First-principles data

| Crystal | Space group | Case | Functional | Calculated electronic band gap [eV] |
|---|---|---|---|---|
| Na$_2$MgHgF$_6$ | R3 | +0.5% [1$\bar{1}$00] uniaxial strain | HSEsol | 4.9 |
| ordered Hf$_{0.5}$Zr$_{0.5}$O$_2$ | I$\bar{4}$m2 | -0.75% isotropic strain within the (001) plane | r²SCAN | 4.7 |